Calculated properties

* NiCo2W (I-4m2), Ni_Co^0 (site 2 of 2), supercell of 36 atoms: r2SCAN D(E) averaged from about 0.4 eV below to about 0.4 eV above E_F 0.744 states/eV per atom, spin polarisation near the Fermi level -10.81 %, total spin magnetic moment of the cell 19.43 μ_B, maximum spin magnetic moment on a single atom 1.476 μ_B
* Si5C3 (P3m1), Li_i^0, supercell of 32 atoms: r2SCAN D(E) averaged from about 0.4 eV below to about 0.4 eV above E_F 0.124 states/eV per atom
* BiTeSe4 (P2/m), nanosheet, 2-layer stack: LDA cleaving energy 0.34 J m⁻²
* cobalt monosilicide (Pnma): r2SCAN D(E) averaged from about 0.2 eV below to about 0.2 eV above E_F 0.250 states/eV per atom, spin polarisation near the Fermi level -0.13 %, maximum spin magnetic moment on a single atom 0.548 μ_B
* stannite Cu$_{2}$HgSnSe$_{4}$ (I-42m), Re substitutional on Sn, 1 in 4: PBEsol (remark: doubtful: the moment doesn't fit the electron count, so bands are partly filled on this k-mesh) total spin magnetic moment of the cell 1.37 μ_B, maximum spin magnetic moment on a single atom 0.661 μ_B
* HgN2 (C2/m), (010) slab, slab thickness = 8.7 Å: PBEsol (remark: doubtful) slab thickness d between the centres of the outermost atoms 9.083 Å
* Ga2Zn2Au5, thin film exposing the (001) face, film thickness ~10 Å, plane indexed on the ordered lattice, Cu replacing the outermost Au atoms: PBEsol WF 4.31 eV
* Sn2MgCaO6 (R3): RPA@r²SCAN enthalpy of formation -2.45 eV atom⁻¹
* YAgSSe (P21), As substituting for Se, 1 in 8: HSE06 (remark: doubtful) total spin magnetic moment of the cell 1 μ_B
* InNi2Lu2 (P4/mbm), (100) slab, slab thickness = 3.6 Å: r2SCAN WF 3.00 eV
* GaScN2 (R-3m), Ga_Sc^0, 28-atom supercell, elemental reference states: LDA (remark: doubtful: it includes the strain energy of another functional's geometry) ΔE_f 4.12 eV
* Hg2CdSTe2 (Imm2), (100) slab, slab thickness = 11.2 Å: r2SCAN calculated minimum direct band gap 0.711 eV
* Mg2Cd4S4TeSe (Cm): r2SCAN hole conductivity effective mass (directional harmonic mean) 0.369 m₀, E_mix (ref. MgCd2S2Te and MgCd2S2Se, both P3m1) 2.083 meV per atom
* MoZnN2 (P6_3mc), (11-20) slab, slab thickness = 4.3 Å: PBEsol surface formation energy 2.18 J m⁻²
* Ag14GaGe (Amm2), neutral Ga interstitial, 32-atom cell: HISS D(E) averaged from about 0.4 eV below to about 0.4 eV above E_F 0.208 states/eV per atom
* cubic magnesium peroxide, Bi_Mg, site fraction 1/16: optB88-vdW (remark: doubtful: it includes the strain energy of another functional's geometry) ΔE_sub 5.14 eV
* AlLa2SrO (P2/m), B_O, site fraction 1/6: r2SCAN D(E) averaged from about 0.4 eV below to about 0.4 eV above E_F 0.542 states/eV per atom
* BeLiAs (P6_3mc), (11-20) slab, slab thickness = 9.6 Å: PBEsol calculated E_g 0.64 eV
* Ta2RuCo2Ni3 (Amm2): rev-vdW-DF2 (remark: doubtful: it includes the strain energy of another functional's geometry) enthalpy of formation -0.31 eV atom⁻¹
* Mg2Sc2Au2AgZn (P-4m2), neutral Zn-on-Ag antisite, 32-atom cell: r2SCAN D(E) averaged from about 0.4 eV below to about 0.4 eV above E_F 0.484 states/eV per atom
* Ti3Pb2O8 (P-1): HSE06 unit-cell parameter a 5.130 Å, cell parameter along the b axis 5.976 Å, c-axis length 7.057 Å
* Al2Pt3La (P6/mmm), Al_i^0, supercell of 36 atoms: HISS D(E) averaged from about 0.4 eV below to about 0.4 eV above E_F 0.292 states/eV per atom
* Ga2SSe2 (Cm): r2SCAN unit-cell parameter a 12.72 Å, cell parameter along the b axis 3.780 Å, c-axis length 5.530 Å
* ScWO4 (Cmmm), (010) surface, 13.9 Å film: MS-PBEl D(E) averaged from about 0.2 eV below to about 0.2 eV above E_F 0.430 states/eV per atom